{"compound": "GeSe (amorphous)", "system": "reaction Ge-Se + H2 → Ge-H + H-Se of one molecule with one Ge-Se bond, one reaction site chosen for its low-lying saddle point, scissile bond 2.53 Å, target Ge with a first shell of 2 Se and 1 Ge, leaving Se shared by 2 Ge at an angle of 99°", "method": "rev-vdW-DF2 on r²SCAN+rVV10 geometries", "remark": "not checked against measurements; a learned potential made the glass", "energy of the molecule beside the bond before it reacts (relative to the free gas and the empty glass) [eV]": 0.04}
{"compound": "GaN", "space_group": "P6_3mc", "system": "N interstitial at an a-type TED, Burgers vector 1/3⟨11-20⟩, line along [0001], glide plane (1-100), core structure: 8 ring, one defect per 10.4 Å of line", "method": "r²SCAN", "remark": "not checked against measurements", "transition level above the bulk valence band (+1/0, at the core) [eV]": 1.14, "transition level above the bulk valence band (0/-1, at the core) [eV]": 1.30}
{"compound": "atomic H adsorbed on Al/Ni-terminated NiAl(110) precovered with 6.4 NH per nm²", "system": "supercell area of 0.94 nm²", "method": "RPBE//rev-vdW-DF2", "remark": "the same calculation in rev-vdW-DF2 missed its lab check on clean surfaces", "formation energy (against H2(g)) [eV]": -0.24, "change in adsorption energy from the clean surface (positive if weaker) [eV]": -0.07}
{"compound": "single In adatom on the Ag(111) surface", "method": "r²SCAN+rVV10", "remark": "this method missed its lab check on barriers", "hopping diffusion barrier in the easiest direction [eV]": 0.035}
{"compound": "gaseous Sn(vinyl)2", "system": "name: divinyltin", "method": "binary-encounter-Bethe (BEB) theory on G0W0 levels//ωB97X-D3(BJ)", "remark": "this method missed its lab check", "peak total electron-impact ionization cross section [Å²]": 15.5}
{"compound": "gaseous Hf(NH2)", "system": "name: amidohafnium", "method": "binary-encounter-Bethe (BEB) theory on G0W0 levels//ωB97X-D3(BJ)", "remark": "not checked against measurements", "electron-impact ionization rate coefficient (Maxwellian electrons, kT = 2 eV) [m³/s]": 2.8e-15, "electron-impact ionization rate coefficient (Maxwellian electrons, kT = 3 eV) [m³/s]": 1.1e-14, "electron-impact ionization rate coefficient (Maxwellian electrons, kT = 5 eV) [m³/s]": 3.9e-14, "electron-impact ionization rate coefficient (Maxwellian electrons, kT = 10 eV) [m³/s]": 1.2e-13}
{"compound": "the transition state in the aqueous cleavage of the Ge-Si bond of GeH2(OH)-SiH3 (a cluster model of SiGe) by acid hydrolysis with H3O⁺", "system": "3 further explicit waters, etchant at 1 mol/L, direct path with no adduct; at this point: Ge-O forms, Ge-Si breaks and 4 H transfers", "method": "ωB97M-V/SMD//B3LYP-D4", "Ge-Si Wiberg bond order (bond to the leaving group)": 0.29, "intrinsic atomic orbital charge on the central Ge [e]": 1.05, "intrinsic atomic orbital charge on the leaving Si [e]": 0.07, "Ge-O Wiberg bond order (forming bond)": 0.45}
{"compound": "4H-SiC", "space_group": "P63mc", "system": "Cl on C's site next to vanadium (V, which isn't a vacancy) on Si's site, 4H polytype, charge 0, spin 1, on the quasi-cubic site of C and the quasi-cubic site of Si, about Cs symmetry, nucleus: Si with 4 C at 1.84 to 1.93 Å, 2.7 Å from the atom with the most spin, mean of 2 alike", "method": "r²SCAN on HSE06 geometries", "remark": "the isotropic part lacks core polarization", "isotropic ²⁹Si hyperfine coupling a [MHz]": -18.6, "axial ²⁹Si hyperfine coupling b (A∥ = a + 2b) [MHz]": -0.82}
{"compound": "interstitial hydrogen near the interface between HfO2 and Si(001)", "system": "0.7 Å into the amorphous HfO2 from interface 1, the upper (001) face of Si against HfO2, bonded to 1 O at charge +1, bonded to 1 Hf + 1 Si at charge -1, Fermi level at the VBM of Si, against H2 molecules", "method": "r²SCAN", "remark": "one site in one model; its depth differs with its charge; not checked against measurements", "formation energy (charge +1) [eV]": -0.67}
{"compound": "ordered Hf0.5Zr0.5O2", "space_group": "Pc", "system": "Ta–C defect pair (Ta_Hf–C_O), polar orthorhombic phase, Hf and Zr in alternate (001) planes, charge +3, on the O site with 2 Hf at 2.04 to 2.13 Å and 1 Zr at 2.17 Å, atom: Ta with 6 O at 1.96 to 2.20 Å and 1 C at 2.04 Å, part of the defect", "method": "PBEsol ΔSCF on r²SCAN geometries", "remark": "such values missed their lab check, which had only other elements; the frozen core may make Ta's shifts 10 to 20% too large", "core-level Ta 4f binding-energy shift (relative to Ta on Hf's site at charge +1) [eV]": -0.57}
{"compound": "IrF6/Al(C2H5)3 thermal ALD of IrAl (IrF6 dosed first) on Al/Ir-terminated IrAl(110)", "system": "doses: 10 Pa for 2 s then 100 Pa for 10 s, with 5 s purges", "method": "a mean-field microkinetic model on RPBE//rev-vdW-DF2 (worse than guessing on published processes)", "remark": "this model missed its lab check; saturation is unsure, as dense layers rebuild the surface; no growth of IrAl, with solid C favoured; that may be false, as this functional puts deposition too far uphill; not yet steady", "net Al growth per cycle (100 °C) [atoms/nm²]": 0.00}
{"compound": "amorphous indium gallium zinc oxide with an atomic ratio of In:Ga:Zn = 2:1:2", "system": "Ga atom (bonded to 4 O; 3.15 Å from the defect) at interstitial H (charge -1; as a hydroxyl; nearest metals Zn at 2.4 Å, In at 2.5 Å, Zn at 2.6 Å, Zn at 3.0 Å and In at 3.0 Å)", "method": "r²SCAN", "remark": "such values missed their lab check; a learned potential made the glass; it may ionize in a larger cell; metals trap two of the electrons, and in HSE06 such forms are almost never as stable as charge +1; includes a lasting rearrangement of the glass", "quadrupole coupling C_Q of ⁷¹Ga [MHz]": -17.1, "field-gradient asymmetry η": 0.85}